DFT results

Q: What does r²SCAN+D3(BJ) give for PdGeTe4 (P2/m)?
A: The mean bond length between the Te site and its 3 nearest neighbours is 2.757 angstrom.

Task: estimate the rVV10 result for Ta4MoSSe9 (R3m) (+1.2% biaxial strain in the (0001) plane).
Answer: mean density of states in a window of roughly ±0.4 eV centred on E_F 0.568 states/eV per atom, strain-induced change in total energy 3.781 meV per atom and average in-plane stress (tensile positive) 2.261 GPa

Task: estimate the r2SCAN result for monoclinic NaZrPO5 (#15).
Answer: atomic volume 12.8 Å^3/atom

Q: What does PBEsol give for tetragonal ordered Cs0.5K1.5S (#115)?
A: The m_e* is 0.35 mₑ.

Task: estimate the r2SCAN result for tetragonal Ti5Ru3 (#123) (biaxially strained by +1.6% in the (100) plane).
Answer: lattice parameter c 12.88 angstrom, density 7.358 g cm⁻³, average nearest-neighbour interatomic distance 2.661 angstrom, minimum distance from Ru to its nearest neighbors 2.656 angstrom, maximum first-shell Ru–neighbour separation r_max 2.678 angstrom and out-of-plane strain ε_⊥ for the (100) orientation -0.784 %

Q: What does OFR2 give for hexagonal Cu2SnSb (#187) (same cell size and shape as Ni2SnSb)?
A: The mean density of states in a window of roughly ±0.2 eV centred on E_F is 0.349 states/eV per atom.

Task: estimate the PET-OMat-S (machine-learned potential) result for pyrite-type PtP2 (Pa-3).
Answer: E_form -0.70 eV atom⁻¹

Q: What does SevenNet-l3i5 (machine-learned potential) give for c-In2O3 ((111) biaxial strain, ε_∥ = +1.5%, ε_⊥ = 0)?
A: The strain-induced change in total energy is 5.855 meV per atom and the average in-plane stress (tensile positive) is 4.408 GPa.

Task: estimate the PBEsol result for tetragonal Mn2FeCoC4 (#82).
Answer: E_form 0.42 eV atom⁻¹

Q: What does HSE06 give for tetragonal TiMnPtZn (#119) (remark: doubtful)?
A: The theoretical band gap E_g is 0.39 eV.

Task: estimate the v2-sregTM result for HfTa4W5 (P4/mmm).
Answer: theoretical band gap E_g 0.00 eV

Task: estimate the r2SCAN result for trigonal Sn6Ge5Si (#156).
Answer: atomic volume 28.6 Å^3/atom